First-principles data

According to r2SCAN+rVV10, HgCo(SeCN)4 (space group I-4) (remark: the magnetic order is undecided) has a highest magnetic moment on any atom of 2.38 μ_B, a Js of 0.12 T and an energy of the lowest non-ferromagnetic order relative to the ferromagnetic state of 0.0 meV per magnetic atom.